{"formula": "CaO2", "sg": "Pa-3", "xc": "r²SCAN", "bulk modulus B [GPa]": 101}
{"formula": "Cd2SnGeAs4", "sg": "I-4", "xc": "HSE06", "calculated minimum direct band gap [eV]": 0.41}
{"formula": "YNiRh2B", "sg": "P4/mmm", "case": "(100) surface", "xc": "RPBE", "remark": "on the YRh side of (100), next to Rh and Y", "RPBE activation energy for N2 dissociation from the gas phase [eV]": 1.78, "ΔE‡(N2* dissociation, RPBE) [eV]": 2.40, "ETS for N2 dissociation in RPBE [eV]": 1.78, "dissociative chemisorption energy of N2 with fragments on neighbouring sites at the RPBE level [eV]": 0.39}
{"formula": "RbCu3O4", "sg": "P4/mmm", "xc": "r2SCAN+U+rVV10", "maximum on-site magnetic moment [μB]": 0.62, "Js [T]": 0.00, "magnetic energy difference ΔE = E_other − EFM (lowest-energy other order) [meV per magnetic atom]": -191}
{"formula": "Na2MgSnSi4O12", "sg": "P2/c", "xc": "r²SCAN", "magnetic moment [μB/atom]": 0.00}
{"formula": "SiTe2 (silicon ditelluride)", "sg": "I-42d", "xc": "r²SCAN", "theoretical density [g/cm³]": 2.28, "decomposition energy (negative if stable) [meV per atom]": 36, "cohesive energy [eV atom⁻¹]": 3.13, "measured": "SiTe2 (phase not stated): density 4.39 g/cm³"}
{"formula": "RbAlO2 (rubidium aluminate)", "sg": "I-42d", "xc": "r²SCAN", "calculated minimum direct band gap [eV]": 4.75}
{"formula": "ZnAl2S4 (zinc thioaluminate)", "sg": "P-3m1", "xc": "G₀W₀@r2SCAN (with r2SCAN's spin-orbit coupling added)", "calculated G0W0+SOC direct band gap [eV]": 3.49, "calculated Eg,dir − Eg (G0W0+SOC) [eV]": 0.24}
{"formula": "Na2ZrTeO6", "sg": "R3", "xc": "r²SCAN", "theoretical density [g/cm³]": 4.54, "decomposition energy (negative if stable) [meV per atom]": 41, "cohesive energy [eV atom⁻¹]": 4.92}
{"formula": "HT-TiPtGe", "xc": "r²SCAN", "bulk modulus B [GPa]": 187}
{"formula": "Y10Ge5Sb", "sg": "Amm2", "case": "interstitial nitrogen (N(i))", "xc": "r²SCAN", "binding energy of a single interstitial N atom [eV]": 3.58, "relaxation volume of one N interstitial [Å3]": -5.0, "change in total magnetic moment of the cell on adding one N atom [μB]": 0.00}
{"formula": "WAl4", "sg": "Cm", "xc": "r²SCAN", "theoretical density [g/cm³]": 6.12, "decomposition energy (negative if stable) [meV per atom]": 34, "cohesive energy [eV atom⁻¹]": 4.62, "total density of states (TDOS) at EF [per eV per atom]": 0.33, "measured": "density 6.04 g/cm³ (X-ray)"}
{"formula": "Zn11SnTe8Se4", "sg": "P1", "xc": "r2SCAN+rVV10", "theoretical density [g/cm³]": 5.61, "decomposition energy (negative if stable) [meV per atom]": 70, "cohesive energy [eV atom⁻¹]": 2.74}
{"formula": "Sr2La3In2TaO12", "sg": "P21/c", "case": "(001) surface", "xc": "r²SCAN", "specific surface energy [J/m2]": 0.90}
{"formula": "T′-phase lanthanum cuprate", "xc": "r2SCAN+U", "magnetic moment [μB/atom]": 0.00}
{"formula": "Rh4PdCu4Zn7Ge2", "sg": "P4/mmm", "xc": "RPBE", "remark": "relaxed again to a volume 8% larger than its try's", "Ead of H using RPBE [eV]": -0.23}